Simulation summary

missing Al atom near the interface of an Al₂O₃ film on Al₀.₂₅Ga₀.₇₅N(0001), Al₀.₂₅Ga₀.₇₅N side of interface 2, the N-face (0001̄) of Al₀.₂₅Ga₀.₇₅N facing Al₂O₃, 4.1 Å in, 4 N neighbours
functional: HSE06
remark: one site in one model
spin-only total magnetic moment of the supercell, charge state -1: 2 Bohr magnetons
closest N–N distance across the vacancy at charge -1: 3.48 Å
highest Hirshfeld atomic spin density, on N, q = -1: 0.76 Bohr magnetons

Si dangling bond (backed by two Si and one O) with added O near the interface of HfO2/SiO2 on Si(001), d = 0.6 Å into Si, interface 1: upper Si(001)/SiO₂
functional: HSE06
remark: one site in one model
spin-only total magnetic moment of the supercell, charge state 0: 1 Bohr magnetons
distance from the O atom to its nearest bonded neighbor, Si, in the 0 charge state: 1.547 Å
net atomic charge on the O atom from IAO population analysis, charge state 0: -0.88 e
highest Hirshfeld atomic spin density, on O, q = 0: 0.21 Bohr magnetons

O vacancy with 2 N in place of 2 O beside it near the interface of amorphous Al₂O₃ on amorphous InGa₃Zn₂O₈, a-InGa₃Zn₂O₈ side of interface 1, d = 0.3 Å
functional: HSE06
remark: one site in one model; involves a charge at which two N have bonded as N2 or its anion
spin-only total magnetic moment of the supercell, charge state +5: 1 Bohr magnetons
highest Hirshfeld atomic spin density, on N, q = +5: 0.41 Bohr magnetons

one S atom on free-standing monolayer 1H-MoS2 with two S vacancies, one in each face and as close as they can be, at the transition state for passing through
functional: r²SCAN+rVV10
remark: bonds of the sheet break open; changing places with one of the sheet's atoms may be far easier
total m_spin: 2 Bohr magnetons

Si on Ga's site with added H near the interface of Si3N4 on the polar faces of GaN, d = 5.9 Å into GaN, interface 1: Ga-polar GaN(0001)/Si₃N₄
functional: HSE06
remark: one site in one model; the passivant doesn't stay bonded at the defect
spin-only total magnetic moment of the supercell, charge state +2: 0.00 Bohr magnetons

interstitial H near the Al₂O₃/Si(001) interface, 0.1 Å into the Si from interface 1, the upper (001) face of Si against Al2O3, bonded to 1 O at charge +1, bonded to 1 Si at charge -1
functional: HSE06
remark: one site in one model
spin-only total magnetic moment of the supercell, charge state -1: 0.00 Bohr magnetons
distance from the H atom to its nearest bonded neighbor, Si, in the -1 charge state: 1.502 Å
net atomic charge on the H atom from IAO population analysis, charge state -1: -0.17 e

N vacancy near the interface of SiO2 on Si3N4 (model 2), interface 2, depth 6.3 Å into a-Si₃N₄, 3 silicon neighbors
functional: HSE06
remark: one site in one model
spin-only total magnetic moment of the supercell, charge state -1: 0.00 Bohr magnetons
closest Si–Si distance across the vacancy at charge -1: 2.61 Å

V_As–Cl complex near the Al₂O₃/cation-terminated In₀.₅Ga₀.₅As(001) interface, depth 2.0 Å in In₀.₅Ga₀.₅As from interface 1, upper cation-terminated In₀.₅Ga₀.₅As(001)/Al₂O₃ interface
functional: HSE06
remark: one site in one model
spin-only total magnetic moment of the supercell, charge state +2: 0.00 Bohr magnetons
distance from the Cl atom to its nearest bonded neighbor, Ga, in the +2 charge state: 2.475 Å
net atomic charge on the Cl atom from IAO population analysis, charge state +2: -0.22 e

interstitial niobium within the layer of free-standing single-layer 2H-WSe₂
functional: HSE06
remark: the same atoms are lower as another defect; such sites, shapes and spins missed their lab check
total spin magnetization for charge state -1: 0.0 Bohr magnetons
minimum Nb–Se distance for defect charge -1: 2.52 Å
Bader charge on Nb (q = -1): 1.28 e

H_i in the interface region of Al₂O₃ on As-terminated GaAs(001), 2.4 Å into the GaAs from interface 2, the lower As-terminated (001) face of GaAs against Al2O3, bonded to 1 As at charge +1, bonded to 1 Ga at charge -1
functional: HSE06
remark: one site in one model; its depth differs with its charge
spin-only total magnetic moment of the supercell, charge state +1: 0.00 Bohr magnetons
distance from the H atom to its nearest bonded neighbor, As, in the +1 charge state: 1.517 Å
net atomic charge on the H atom from IAO population analysis, charge state +1: 0.03 e

N on Si's site with added H near the interface of pseudomorphic Si0.75Ge0.25 on Si(001), 7.9 Å into the Si0.75Ge0.25 from interface 1
functional: HSE06
remark: one site in one model
spin-only total magnetic moment of the supercell, charge state -1: 1 Bohr magnetons
highest Hirshfeld atomic spin density, on Ge, q = -1: 0.32 Bohr magnetons

one Ne atom on free-standing monolayer 1H-MoS2 with two S vacancies, one in each face and as close as they can be, in its physisorption well
functional: r²SCAN+rVV10
total m_spin: 0.00 Bohr magnetons

isolated H atom on free-standing pristine single-layer 1H-MoS₂, at the TS for diffusion through the layer
functional: RPBE-D3(0) on r²SCAN+rVV10 geometries
total m_spin: 1 Bohr magnetons

C substituting for Si close to the interface between Al₂O₃ and 4H-SiC(0001), in 4H-SiC, 0.6 Å from C-face Al₂O₃/4H-SiC(0001̄) interface 2, site coordinated by 4 C
functional: HSE06
remark: one site in one model
spin-only total magnetic moment of the supercell, charge state -2: 0.00 Bohr magnetons
nearest-neighbour distance of the C atom (C–C), q = -2: 1.571 Å
net atomic charge on the C atom from IAO population analysis, charge state -2: 0.11 e

one Se atom on free-standing monolayer 1H-WSe2 with two Se vacancies, one in each face and as close as they can be, at the TS for diffusion through the layer
functional: rev-vdW-DF2 on r²SCAN+rVV10 geometries
remark: bonds of the sheet break open; changing places with one of the sheet's atoms may be far easier
total m_spin: 2 Bohr magnetons

N_O + H near the interface of amorphous HfO₂ on amorphous InGa₃Zn₂O₈, a-InGa₃Zn₂O₈ side of interface 1, d = 0.6 Å
functional: HSE06
remark: one site in one model
spin-only total magnetic moment of the supercell, charge state 0: 0.00 Bohr magnetons

V_Si with 2 H atoms added, near the interface of HfO₂ on Si(001), d = 3.1 Å into Si, interface 1: upper Si(001)/HfO₂
functional: HSE06
remark: one site in one model; the passivant doesn't stay bonded at the defect; its rebonding leaves an atom further out short of a bond; its depth differs with its charge
spin-only total magnetic moment of the supercell, charge state +4: 0.00 Bohr magnetons

V_O + H near the SiO₂/Si(001) interface, a-SiO₂ side of interface 1, d = 5.3 Å
functional: HSE06
remark: one site in one model
spin-only total magnetic moment of the supercell, charge state -1: 0.00 Bohr magnetons
distance from the H atom to its nearest bonded neighbor, Si, in the -1 charge state: 1.572 Å
net atomic charge on the H atom from IAO population analysis, charge state -1: -0.32 e

V_O + H near the interface of amorphous Al₂O₃ on beta-Ga₂O₃(2̄01), a-Al₂O₃ side of interface 1, d = 1.4 Å
functional: HSE06
remark: one site in one model
spin-only total magnetic moment of the supercell, charge state +1: 0.00 Bohr magnetons
distance from the H atom to its nearest bonded neighbor, Al, in the +1 charge state: 1.771 Å
net atomic charge on the H atom from IAO population analysis, charge state +1: -0.26 e

interstitial O near the interface of amorphous Al2O3 on amorphous InGaZnO4, 0.9 Å into the amorphous Al2O3 from interface 2, bonded to 2 O at charge +2, bonded to 3 Al at charge -2
functional: HSE06
remark: one site in one model
spin-only total magnetic moment of the supercell, charge state -2: 0.00 Bohr magnetons
distance from the O atom to its nearest bonded neighbor, Al, in the -2 charge state: 1.817 Å
net atomic charge on the O atom from IAO population analysis, charge state -2: -0.90 e

Fe on Zr's site in free-standing monolayer 1T-ZrSe2
functional: HSE06
remark: the spin is unsure; a carrier spreads over the cell; such sites, shapes and spins missed their lab check
total spin magnetization for charge state 0: 6 Bohr magnetons

one H atom on free-standing monolayer h-BN with a four-atom hole (one N and its three neighbours) whose 6 rim atoms each carry one H, where it lands
functional: HSE06-D3(BJ) on r²SCAN+rVV10 geometries
total m_spin: 1 Bohr magnetons
calculated Γ-point band gap (74-atom sheet supercell): 3.78 eV

O vacancy with added F near the interface of monoclinic HfO₂(001) on amorphous SiO₂, 5.9 Å inside the m-HfO₂ layer, measured from interface 1
functional: HSE06
remark: one site in one model
spin-only total magnetic moment of the supercell, charge state +1: 0.00 Bohr magnetons
distance from the F atom to its nearest bonded neighbor, Hf, in the +1 charge state: 2.147 Å
net atomic charge on the F atom from IAO population analysis, charge state +1: -0.47 e

near-interface V_S–N defect in an a-HfO₂/ML WS₂ stack, 1.5 Å inside the WS₂ monolayer, measured from interface 1
functional: HSE06+D3(BJ)
remark: one site in one model
spin-only total magnetic moment of the supercell, charge state +1: 0.00 Bohr magnetons
distance from the N atom to its nearest bonded neighbor, W, in the +1 charge state: 1.979 Å
net atomic charge on the N atom from IAO population analysis, charge state +1: -0.62 e